{"formula": "Li8S3O", "sg": "Pm-3m", "case": "ε_biax = +1.5% in the (001) plane", "xc": "r2SCAN", "mean electron mass [electron masses]": 0.47}
{"formula": "KLiH2S2", "sg": "P-4m2", "xc": "PBEsol", "mean electron mass [electron masses]": 0.47}
{"formula": "K3AgCr2O8", "sg": "P-3m1", "xc": "PBE", "remark": "doubtful", "mean electron mass [electron masses]": 3.12}
{"formula": "Rb3CuO2", "sg": "R-3c", "xc": "PBE", "mean electron mass [electron masses]": 0.66}